Simulation summary

anatase TiO2 with 1 Pb for Ti and 2 interstitial H in 16 formula units, lowest arrangement found, stress-free, space group C2 / r2SCAN+rVV10 (remark: not checked against measurements) / theoretical band gap: 1.77 eV
CH3CH2OH(ads) → CH3CH2O(ads) + H(ads) on Mo(110) at an O precoverage of 10.7 nm⁻², cell cross-section 1.12 nm^2 / r2SCAN+rVV10//rev-vdW-DF2 (remark: not checked against measurements; the layer rearranges into a lower form than its reference; the layer has a lower arrangement that the search missed) / reaction energy (each species adsorbed separately): -1.28 eV
MgO(111) surface carrying 13.1 bridging OH groups per nm², band of the O-H stretch of weakly hydrogen-bonded OH bonded to three Mg (2 modes per cell) at the reacting site after the step O-H* + Hf(NMe2)4 → O-Hf(NMe2)3* + HNMe2, supercell cross-section 0.9 nm² / r2SCAN+rVV10 (remark: such values missed their lab check in r2SCAN+rVV10; the product may have lower forms) / harmonic wavenumber of the band's lowest mode: 3888 cm-1 / harmonic wavenumber of the band's highest mode: 3895 cm-1
In-Ga-Zn oxide (amorphous, 2:3:1 metal atomic ratio), In atom (with a share of the trapped electrons; neighbours O at 2.19, 2.19, 2.32 and 2.42 Å; nearest metal Ga at 2.59 Å; 1.88 Å from the defect) at an O vacancy (charge 0; the missing O was bonded to 2 In, 1 Ga and 1 Zn; nearest metals In at 1.9 Å, Ga at 2.2 Å, Zn at 2.4 Å, In at 2.8 Å and Ga at 3.5 Å) / HSE06 ΔSCF on r2SCAN geometries (remark: not checked against measurements; a learned potential made the glass) / core-level In 3d binding-energy shift (relative to its element's mean in the defect-free film): -0.23 eV